At the SevenNet-0 (machine-learned potential) level, PNbO4 (Cmcm) shows a minimum optical phonon frequency ω_min at the Γ point (imaginary modes negative) of 127.7 1/cm.
According to MACE-MPA-0 (machine-learned potential), RhCd2 (P4/mmm) (+0.8% (001) biaxial strain) has a minimum optical phonon frequency ω_min at the Γ point (imaginary modes negative) of 80.92 1/cm.
At the GFN1-xTB (tight binding) level, ordered GaP0.5As0.25Sb0.25 (Amm2) shows a minimum optical phonon frequency ω_min at the Γ point (imaginary modes negative) of 35.33 1/cm.
At the PET-MAD-S 1.6 (machine-learned potential) level, Pb2GeGa5 (P3m1) shows a minimum optical phonon frequency ω_min at the Γ point (imaginary modes negative) of 24.41 1/cm.
At the PBE level, ordered AlP0.4As0.6 (R3m) (-1% (0001) biaxial strain) shows a minimum optical phonon frequency ω_min at the Γ point (imaginary modes negative) of 54.33 1/cm, a one-third of the trace of the high-frequency dielectric tensor of 8.884, a n_avg (long-wavelength limit, mean over directions) of 2.981 and a Δn (n_e − n_o) of 0.017.
At the r²SCAN level, CeRu2Si2 (I4/mmm) (-1% (001) biaxial strain) shows a minimum optical phonon frequency ω_min at the Γ point (imaginary modes negative) of 118.7 1/cm.
According to PBE, half-Heusler ScPdSb has a minimum optical phonon frequency ω_min at the Γ point (imaginary modes negative) of 162.9 1/cm.
According to r2SCAN+SOC, ordered AlP0.5As0.25Sb0.25 (R3m) has a minimum optical phonon frequency ω_min at the Γ point (imaginary modes negative) of 54.55 1/cm.